Simulation summary

Crystal & System & Theory & Mean length of the Zn atom's bonds to the host (in the top atomic layer) [Å] & Mean length of the Zn atom's bonds to the host (in the second atomic layer) [Å] & Mean length of the Zn atom's bonds to the host (in the third atomic layer) [Å] & Mean length of the Zn atom's bonds to the host (in the fourth atomic layer) [Å] & Mean length of the Zn atom's bonds to the host (in the fifth atomic layer) [Å] \\
\hline
clean AlN(11-20) & neutral Zn atom on Al's site, 1.07 nm² cell & r2SCAN+rVV10 & 1.94 & 2.00 & 2.02 & 2.01 & 2.01 \\